Calculated properties

When a B atom (in BF2; bonded to 2 F, and to O of the surface) of reacted BF3 (split into BF2 (on O) and F (on Si)) on amorphous SiO2 bearing 4.1 OH groups per square nanometer (coverage 0.69 per nm²) is calculated with r2SCAN on r2SCAN+rVV10 geometries (remark: one small patch, and a learned potential made the glass; the surface is metastable, as it has a lower form; other products may be lower), the net Bader charge of the boron atom in the ground state is 2.43 e, the final-state partial charge on B from Bader analysis, including the charge of the core hole is 2.36 e and the adsorbate's uptake of Bader electrons in response to core ionisation (overstates the charge transfer) is 0.53.